Calculated properties

| crystal | space group | system | method | calculated band gap [eV] |
|---|---|---|---|---|
| (100)-oriented Nb₆WRh surface | I4/mmm | 11.4 Å film | hybrid DFT (HSE06) | 0.0 |